DFT results

r²SCAN+rVV10 run on AlN(10-10), with one NH2 on each top Al and one H on each top N, reaction N-H* + MgCp2 → N-Mg(C5H5)* + CpH (first ligand exchange), 0.93 nm² cell finished: Mg-N internuclear distance across the new bond in the optimized product structure = 2.12 Å